DFT results

* aqueous reaction with reactants H2O and GeH2F(GeH3) and products H2 and GeHF(OH)(GeH3), 1 M in pure H2O, no dissociation, no explicit solvent waters: ωB97M-V/C-PCM//B3LYP-D4 (remark: checked against only a few measurements) ΔG of reaction (25 °C) -21.3 kJ/mol
* aqueous reaction H3PO4 + Zr(OH)3(OSi(OH)3) → Si(OH)3(OP(O)(OH)2) + Zr(OH)4, 1 M in pure H2O, no dissociation, no explicit solvent waters: r2SCAN-D4/SMD//B3LYP-D4 (remark: checked against only a few measurements) ΔG of reaction (25 °C) 19.4 kJ/mol
* the aqueous reaction SiF4 + H2O2 → HF + SiF3(OOH), undissociated molecules at 1 mol/L in pure water, no explicit solvent: ωB97M-V/C-PCM//B3LYP-D4 (remark: checked against only a few measurements) ΔG of reaction (25 °C) 49.6 kJ/mol
* aqueous reaction with reactants H2O2 and Si(OH)3(SnH3) and products H2O and Si(OH)3(OSnH3), 1 M in pure H2O, no dissociation, no explicit solvent waters: ωB97M-V/C-PCM//B3LYP-D4 (remark: checked against only a few measurements) ΔG of reaction (25 °C) -462.3 kJ/mol
* reaction HF + Ga(OH)2(OGa(OH)2(H2O))(H2O) → GaF(OH)2(H2O) + Ga(OH)3(H2O) in water, 1 M in pure H2O, no dissociation, no explicit solvent waters: ωB97M-V/SMD//B3LYP-D4 (remark: checked against only a few measurements; the continuum hydrates HF too weakly) ΔG of reaction (25 °C) -4.4 kJ/mol, reaction energy (electronic, no ZPE or thermal corrections) 10.5 kJ/mol
* the aqueous reaction H3PO4 + Al(OH)2(OAlF(OH)(H2O))(H2O) → P(O)(OH)2(OAlF(OH)(H2O)) + Al(OH)3(H2O), undissociated molecules at 1 mol/L in pure water, no explicit solvent: LC-ωPBE-D3(BJ)/SMD//B3LYP-D4 (remark: checked against only a few measurements) ΔG of reaction (25 °C) 1.7 kJ/mol
* aqueous reaction with reactants CH3C(O)OOH and Si(OH)(AsH2)(SiH3)2 and products CH3COOH and Si(OH)(AsH2)(SiH3)(OSiH3), 1 M in pure H2O, no dissociation, no explicit solvent waters: ωB97M-V/C-PCM//B3LYP-D4 (remark: checked against only a few measurements) ΔG of reaction (25 °C) -526.5 kJ/mol
* aqueous reaction with reactants HF and In(OH)2(PH2)(H2O) and products PH3 and InF(OH)2(H2O), 1 M in pure H2O, no dissociation, no explicit solvent waters: r2SCAN-D4/SMD//B3LYP-D4 (remark: checked against only a few measurements; the continuum hydrates HF too weakly) ΔG of reaction (25 °C) -18.3 kJ/mol
* the aqueous reaction H2O2 + SiH(SiH3)3 → Si(OOH)(SiH3)3 + H2, undissociated molecules at 1 mol/L in pure water, no explicit solvent: r2SCAN-D4/SMD//B3LYP-D4 (remark: checked against only a few measurements) ΔG of reaction (25 °C) -27.2 kJ/mol
* aqueous reaction with reactants H2O and SiH3Cl and products HCl and SiH3(OH), 1 M in pure H2O, no dissociation, no explicit solvent waters: ωB97M-V/C-PCM//B3LYP-D4 (remark: checked against only a few measurements) ΔG of reaction (25 °C) -0.5 kJ/mol
* reaction H3PO4 + GeH(OH)(GeH3)2 → H2O + P(O)(OH)2(OGeH(GeH3)2) in water, 1 M in pure H2O, no dissociation, no explicit solvent waters: r2SCAN-D4/SMD//B3LYP-D4 (remark: checked against only a few measurements) ΔG of reaction (25 °C) -8.7 kJ/mol
* aqueous reaction with reactants H2O and SiCl(OSiH3)3 and products HCl and Si(OH)(OSiH3)3, 1 M in pure H2O, no dissociation, no explicit solvent waters: PBE0-D3(BJ)/SMD//B3LYP-D4 (remark: checked against only a few measurements) ΔG of reaction (25 °C) -4.8 kJ/mol
* aqueous reaction with reactants H2O2 and GeF(SiH3)3 and products H2O and GeF(SiH3)2(OSiH3), 1 M in pure H2O, no dissociation, no explicit solvent waters: r2SCAN-D4/SMD//B3LYP-D4 (remark: checked against only a few measurements) ΔG of reaction (25 °C) -429.5 kJ/mol
* the aqueous reaction H2O + Ge(SiH3)4 → Ge(OH)(SiH3)3 + SiH4, undissociated molecules at 1 mol/L in pure water, no explicit solvent: DLPNO-CCSD(T)/CBS//B3LYP-D4 plus ωB97M-V/SMD solvation (remark: checked against only a few measurements) ΔG of reaction (25 °C) 25.6 kJ/mol
* the aqueous reaction HF + Si(OH)(OSiH3)2(NHSiH3) → SiH3(OH) + SiF(OH)(OSiH3)(NHSiH3), undissociated molecules at 1 mol/L in pure water, no explicit solvent: DLPNO-CCSD(T)/CBS//B3LYP-D4 plus ωB97M-V/SMD solvation (remark: checked against only a few measurements; the continuum hydrates HF too weakly) ΔG of reaction (25 °C) -28.7 kJ/mol
* the aqueous reaction HCl + Si(OH)3(NHSiH3) → SiH3(NH2) + SiCl(OH)3, undissociated molecules at 1 mol/L in pure water, no explicit solvent: ωB97M-V/C-PCM//B3LYP-D4 (remark: checked against only a few measurements) ΔG of reaction (25 °C) -26.3 kJ/mol
* the aqueous reaction H2O2 + H16Si10 (SMILES [SiH2]1[SiH]2[SiH2][SiH]3[SiH2][SiH]1[SiH2][SiH]([SiH2]2)[SiH2]3) → H2O + H16OSi10 (SMILES O1[SiH2][SiH]2[SiH2][SiH]3[SiH2][SiH]1[SiH2][SiH]([SiH2]2)[SiH2]3), undissociated molecules at 1 mol/L in pure water, no explicit solvent: LC-ωPBE-D3(BJ)/SMD//B3LYP-D4 (remark: checked against only a few measurements) ΔG of reaction (25 °C) -452.1 kJ/mol
* aqueous reaction with reactants CH3C(O)OOH and SiHF(SiH3)2 and products CH3COOH and SiHF(SiH3)(OSiH3), 1 M in pure H2O, no dissociation, no explicit solvent waters: LC-ωPBE-D3(BJ)/SMD//B3LYP-D4 (remark: checked against only a few measurements) ΔG of reaction (25 °C) -520.7 kJ/mol
* aqueous reaction with reactants CH3C(O)OOH and GeH(OH)(SiH3)2 and products CH3COOH and Ge(OH)2(SiH3)2, 1 M in pure H2O, no dissociation, no explicit solvent waters: LC-ωPBE-D3(BJ)/SMD//B3LYP-D4 (remark: checked against only a few measurements) ΔG of reaction (25 °C) -377.2 kJ/mol
* aqueous reaction with reactants NH2OH and Si(OH)3(SiH3) and products Si(OH)3(ONH2) and SiH4, 1 M in pure H2O, no dissociation, no explicit solvent waters: r2SCAN-D4/SMD//B3LYP-D4 (remark: checked against only a few measurements) ΔG of reaction (25 °C) -110.6 kJ/mol
* the aqueous reaction Si(OH)3(NHBH2) + H2O → BH2(NH2) + Si(OH)4, undissociated molecules at 1 mol/L in pure water, no explicit solvent: LC-ωPBE-D3(BJ)/SMD//B3LYP-D4 (remark: checked against only a few measurements) ΔG of reaction (25 °C) -55.7 kJ/mol
* the aqueous reaction S(O)2(OH)(OOH) + GeH2(GeH3)2 → H2SO4 + GeH(OH)(GeH3)2, undissociated molecules at 1 mol/L in pure water, no explicit solvent: LC-ωPBE-D3(BJ)/SMD//B3LYP-D4 (remark: checked against only a few measurements) ΔG of reaction (25 °C) -377.1 kJ/mol
* aqueous reaction SiF(NH2)2(N(SiH3)2) + H3PO4 → SiF(NH2)2(OP(O)(OH)2) + SiH3(NHSiH3), 1 M in pure H2O, no dissociation, no explicit solvent waters: ωB97M-V/SMD//B3LYP-D4 (remark: checked against only a few measurements) ΔG of reaction (25 °C) -40.6 kJ/mol, reaction energy (electronic, no ZPE or thermal corrections) -48.0 kJ/mol
* the aqueous reaction Si(OH)2(CH3)(OSiH3) + H2SO4 → Si(OH)2(CH3)(OS(O)2(OH)) + SiH3(OH), undissociated molecules at 1 mol/L in pure water, no explicit solvent: LC-ωPBE-D3(BJ)/SMD//B3LYP-D4 (remark: checked against only a few measurements) ΔG of reaction (25 °C) 9.0 kJ/mol
* aqueous reaction with reactants H2O and GaCl2(AsH2)(H2O) and products AsH3 and GaCl2(OH)(H2O), 1 M in pure H2O, no dissociation, no explicit solvent waters: PBE0-D3(BJ)/SMD//B3LYP-D4 (remark: checked against only a few measurements) ΔG of reaction (25 °C) 12.9 kJ/mol
* aqueous reaction with reactants H2O and SiH(OH)(PH2)(SiH3) and products Si(OH)2(PH2)(SiH3) and H2, 1 M in pure H2O, no dissociation, no explicit solvent waters: PBE0-D3(BJ)/SMD//B3LYP-D4 (remark: checked against only a few measurements) ΔG of reaction (25 °C) -71.3 kJ/mol
* aqueous reaction with reactants HF and Si(OH)3(NHSiH3) and products SiH3(NH2) and SiF(OH)3, 1 M in pure H2O, no dissociation, no explicit solvent waters: ωB97M-V/C-PCM//B3LYP-D4 (remark: checked against only a few measurements) ΔG of reaction (25 °C) -73.3 kJ/mol
* aqueous reaction with reactants Si(OH)3(OCH2CH3) and H2O and products CH3CH2OH and Si(OH)4, 1 M in pure H2O, no dissociation, no explicit solvent waters: ωB97M-V/SMD//B3LYP-D4 (remark: checked against only a few measurements) ΔG of reaction (25 °C) -9.4 kJ/mol, reaction energy (electronic, no ZPE or thermal corrections) 1.7 kJ/mol
* aqueous reaction with reactants CH3C(O)OOH and GeF3(SiH3) and products CH3COOH and GeF3(OSiH3), 1 M in pure H2O, no dissociation, no explicit solvent waters: ωB97M-V/C-PCM//B3LYP-D4 (remark: checked against only a few measurements) ΔG of reaction (25 °C) -403.0 kJ/mol
* aqueous reaction with reactants Br2 and GaCl2(PH2)(H2O) and products PH2Br and GaBrCl2(H2O), 1 M in pure H2O, no dissociation, no explicit solvent waters: r2SCAN-D4/SMD//B3LYP-D4 (remark: checked against only a few measurements) ΔG of reaction (25 °C) -188.1 kJ/mol
* the aqueous reaction Si(NH2)3(N(CH3)(SiH3)) + HF → SiH3(NHCH3) + SiF(NH2)3, undissociated molecules at 1 mol/L in pure water, no explicit solvent: ωB97M-V/SMD//B3LYP-D4 (remark: checked against only a few measurements; the continuum hydrates HF too weakly) ΔG of reaction (25 °C) -94.9 kJ/mol, reaction energy (electronic, no ZPE or thermal corrections) -81.2 kJ/mol
* reaction H2O + [Si(O)(OH)2(OSiH3)]⁻ → SiH3(OH) + [Si(O)(OH)3]⁻ in aqueous solution, 1 M in pure H2O, no dissociation, no explicit solvent waters: PBE0-D3(BJ)/SMD//B3LYP-D4 (remark: checked against only a few measurements) ΔG of reaction (25 °C) 6.9 kJ/mol